- La4Sb3 in I-43d, no. 220: r2SCAN+rVV10 mean formation energy of a set of vacancies 1.65 eV
- Ti5Si4 in P41212: r2SCAN meta-GGA mean formation energy of a set of vacancies 2.32 eV
- YAu in Cmcm, no. 63: r2SCAN meta-GGA mean formation energy of a set of vacancies 1.68 eV
- TiRh4In3 in Im-3m, no. 229: r2SCAN meta-GGA mean formation energy of a set of vacancies 0.79 eV
- NiIrGe2 in Pmn2_1, no. 31: r2SCAN meta-GGA mean formation energy of a set of vacancies 1.85 eV
- Li2MgAl5 in I4/mmm: r2SCAN meta-GGA mean formation energy of a set of vacancies 0.80 eV
- DyCd8 in I4/mmm, no. 139: r2SCAN meta-GGA mean formation energy of a set of vacancies 0.43 eV
- TaMo4 in I4/m, no. 87: r2SCAN meta-GGA mean formation energy of a set of vacancies 3.80 eV
- Y5Pd2Cd in I4/mcm, no. 140: r2SCAN meta-GGA mean formation energy of a set of vacancies 1.10 eV
- Y2Co2Ga in Immm, no. 71: r2SCAN meta-GGA mean formation energy of a set of vacancies 1.57 eV
- Mn2Al in I4/mmm, no. 139: r2SCAN meta-GGA mean formation energy of a set of vacancies 1.77 eV
- Sc3PtCu2 in P-3m1, no. 164: r2SCAN meta-GGA mean formation energy of a set of vacancies 0.96 eV
- Fe6CoAl in P4/mmm, no. 123: r2SCAN meta-GGA mean formation energy of a set of vacancies 1.63 eV
- AcMgGa2 in Pnma, no. 62: GGA-PBEsol mean formation energy of a set of vacancies 1.66 eV
- NiCuZn2 in P4/mmm, no. 123: r2SCAN meta-GGA mean formation energy of a set of vacancies 0.67 eV
- Ti2Ni3Ge in P63/mmc: r2SCAN meta-GGA mean formation energy of a set of vacancies 1.71 eV
- Pd3In7 in Im-3m: r2SCAN meta-GGA mean formation energy of a set of vacancies 1.24 eV
- GdRhAl in Pnma, no. 62: r2SCAN meta-GGA mean formation energy of a set of vacancies 1.83 eV
- Rh2MnGa in Fm-3m, no. 225: r2SCAN meta-GGA mean formation energy of a set of vacancies 1.55 eV
- WNi6Zn in P4/mmm, no. 123: r2SCAN meta-GGA mean formation energy of a set of vacancies 1.53 eV
- Y8Si11 in Imm2: r2SCAN meta-GGA mean formation energy of a set of vacancies 0.84 eV
- Tm4Ga3Si in Pmm2, no. 25: r2SCAN meta-GGA mean formation energy of a set of vacancies 2.21 eV
- NiBi3 in Pnma: r2SCAN+rVV10 mean formation energy of a set of vacancies 0.30 eV
- η2-CuAl in C2/m: GGA-PBEsol mean formation energy of a set of vacancies 0.73 eV
- Gd3Al2 in P4_2/mnm, no. 136: r2SCAN meta-GGA mean formation energy of a set of vacancies 1.70 eV
- Rh5Ga2Si in Pbam, no. 55: r2SCAN meta-GGA mean formation energy of a set of vacancies 1.52 eV
- YRuIn2 in Cmcm: r2SCAN meta-GGA mean formation energy of a set of vacancies 1.35 eV
- Ti8GeSi7 in P-1, no. 2: r2SCAN meta-GGA mean formation energy of a set of vacancies 2.03 eV
- Ba5In4Bi5 in P4nc, no. 104: r2SCAN+rVV10 mean formation energy of a set of vacancies 0.48 eV
- Hf5Ge3 in P6_3/mcm, no. 193: r2SCAN meta-GGA mean formation energy of a set of vacancies 1.96 eV